Calculated properties

crystal & symmetry & method & average DOS within approximately ±0.2 eV of the Fermi level [states/eV per atom] \\
\hline
LaNiAs₂ & #129 & DFT (PBEsol) & 0.751 \\